DFT results

CO2 [Pa-3, #205] (uniaxial strain ε = +1.5% along [110]) was studied in r²SCAN+D3(BJ), where its energy relative to the unstrained structure equals 0.269 meV per atom and its axial stress under uniaxial loading (tensile positive) equals 0.295 GPa.

HfV2Ta6C6 [Immm, #71] (under biaxial strain of -1.2% in the (010) plane) was studied in PBEsol, where its atomic volume equals 12.2 Å3/atom.

Within PBEsol, Fe10CoPd [C2/m, #12] (uniaxial strain ε = -2% along [010]) is found to have a calculated band gap of 0.00 eV.

Pb2ZrO4 [I4/mmm, #139] (at the lattice parameters of Ba2ZrO4) was studied in LAK, where its calculated band gap equals 2.27 eV.

Ba4Zr3S10 [I4/mmm, #139] was studied in GW (G0W0@HSE06), where its calculated smallest valence-to-conduction band gap at the same k-point equals 1.840 eV.

Within r²SCAN, BaPt2Si [P63/mmc, #194] is found to have a lowest zone-center optical phonon frequency (negative if imaginary) of 29.73 cm-1.

In the lab, BeTe (zincblende, F-43m) shows a density of 5.1 g/cm³. BeTe [P-3m1, #164] was studied in HSE06+D3, where its theoretical density equals 4.850 g/cc, its nearest-neighbor distance averaged over all atoms equals 2.437 angstrom, its unit-cell edge length a equals 3.918 angstrom, its c-axis length equals 7.035 angstrom and its ⟨d⟩ from the Te site to its 4 NNs equals 2.453 angstrom.

Within MACE-MPA-0 (machine-learned potential), Co6Sn5Al [Cmmm, #65] (under biaxial strain of +1.2% in the (010) plane) is found to have an energy relative to the unstrained structure of 1.792 meV per atom and an average in-plane stress (tensile positive) of 1.549 GPa.

C7H8O2Te [P-1, #2] was studied in r²SCAN+D3(BJ), where its enthalpy of formation equals -0.18 eV per atom.

Within PBEsol, YIn4 [P21/m, #11] is found to have a unit-cell edge length a of 4.436 angstrom, a b of 4.531 angstrom, a c-axis length of 12.23 angstrom, a theoretical density of 7.523 g/cc, a nearest-neighbor distance averaged over all atoms of 3.169 angstrom and a conventional unit cell angle β of 100.2 deg.

Within r²SCAN, MnWN2 [P63/mmc, #194] is found to have a net magnetic moment μ of 1.24 μB per atom.

Y3InAlN5 [R3m] was studied in PET-OMat-S (machine-learned potential), where its enthalpy of formation equals -1.16 eV per atom.

Within r²SCAN, Ir3Fe3Pd [Cmcm, #63] (at the lattice parameters of Ir3Fe3Ni) is found to have a net magnetic moment μ of 0.00 μB per atom.

Within EAM (force field), TiPd2Ag4 [C2/m, #12] (remark: doubtful: it relaxed to a cell whose proportions differ from the given one's by over 8%; without LO-TO splitting) is found to have a highest phonon wavenumber at q = 0 (without LO–TO splitting) of 236 cm-1.

Within mBJ, Pb3ZrTiSnO9 [Cm] is found to have a directionally averaged hole effective mass (harmonic mean) of 0.839 m0.

Pt5PdZn4 [P4/mmm, #123] was studied in r²SCAN, where its near-Fermi-level density of states (DOS, window half-width ≈ 0.2 eV) equals 0.397 states/eV per atom.

C16H22Br6F2P2Sn [P-1] was studied in HSE06+D3(BJ), where its average electron effective mass equals 1.52 m0.

Zr2WRu3Si3 [Amm2, #38] was studied in SG4, where its near-Fermi-level density of states (DOS, window half-width ≈ 0.2 eV) equals 0.571 states/eV per atom.

NaBaZnSb [F-43m, #216] (at the lattice parameters of NaBaHgSb) was studied in PBEsol (remark: doubtful), where its directionally averaged hole effective mass (harmonic mean) equals 1.179 m0.

InAlTe2 [Cm, #8] (uniaxial strain ε = +3% along [100]) was studied in GAM (remark: doubtful: it relaxed to a cell whose proportions differ from the given one's by over 8%), where its calculated smallest valence-to-conduction band gap at the same k-point equals 1.278 eV.

Within PBEsol+DMFT, V2TaGe6 [C222, #21] is found to have a max. long-lived d moment (PM state) of 0.308 Bohr magnetons, a maximum instantaneous local moment of a d shell of 1.917 Bohr magnetons and a quasiparticle mass enhancement of 1.239.

CoNi2In [P4/mmm, #123] was studied in PBEsol, where its lowest zone-center optical phonon frequency (negative if imaginary) equals 145.0 cm-1.

In2PbCl2Br2 [C2/m, #12] (under biaxial strain of -2.4% in the (001) plane) was studied in r²SCAN+rVV10, where its directionally averaged hole effective mass (harmonic mean) equals 0.617 m0, its energy relative to the unstrained structure equals 0.877 meV per atom and its average in-plane stress (tensile positive) equals -0.228 GPa.

FeSnNi6 [P4/mmm, #123] was studied in PBEsol, where its near-Fermi-level density of states (DOS, window half-width ≈ 0.4 eV) equals 0.808 states/eV per atom, its spin polarization around the Fermi energy equals -31.33 % and its largest atomic spin magnetic moment equals 2.840 Bohr magnetons.

β-GaSe [P63/mmc] (-1% uniaxial strain along [0001]) was studied in r²SCAN+D3(BJ), where its optical transition energy (median) equals 5.109 eV, its energy relative to the unstrained structure equals 0.480 meV per atom and its axial stress under uniaxial loading (tensile positive) equals -0.484 GPa.

Within HSE06, MgZrO3 [R-3, #148] is found to have an enthalpy of formation of -3.21 eV per atom.

C2N2S [Pbca, #61] was studied in HSE06+D3(BJ), where its average electron effective mass equals 1.54 m0.

C14H12N2Se4 [P-1] (at 2 GPa) was studied in HSE06+D3, where its calculated band gap equals 1.14 eV.

Ir2CoPdSi2 [P3m1, #156] (under biaxial strain of -1% in the (0001) plane) was studied in HSEsol (remark: doubtful), where its atomic volume equals 12.9 Å3/atom.

AgLa2O3H [Immm, #71] was studied in PBEsol, where its enthalpy of formation equals -2.04 eV per atom.

SrFeCr2O8 [P-3m1, #164] (uniaxial strain ε = +2% along [11-20]) was studied in PBEsol+DMFT, where its calculated band gap equals 0.00 eV.

Within WC, Mo3Co2Ni [P-6m2] is found to have a net magnetic moment μ of 0.16 μB per atom.